{"formula": "V3B4", "sg": "Immm", "case": "(010) surface, 4.5 Å film", "xc": "PBEsol+DMFT", "max. long-lived d moment (PM state) [μB]": 0.613, "maximum short-time (τ = 0) d-shell moment [μB]": 1.996, "effective mass enhancement": 1.447}
{"formula": "LiBa2ReN4", "sg": "P21/m", "xc": "HISS", "theoretical largest Eg near the Fermi energy [eV]": 3.294, "theoretical energy separation between the highest filled and lowest empty states [eV]": 3.294}
{"formula": "Nb2Cu(101) slab", "sg": "I4/mcm, no. 140", "case": "slab thickness = 9.5 Å", "xc": "r2SCAN", "theoretical band-gap energy [eV]": 0.00}
{"formula": "Yb7Au3", "sg": "P63mc, no. 186", "xc": "r2SCAN", "remark": "doubtful: two programs disagree under PBEsol", "N(E) within ~0.4 eV of EF [states/eV per atom]": 6.503}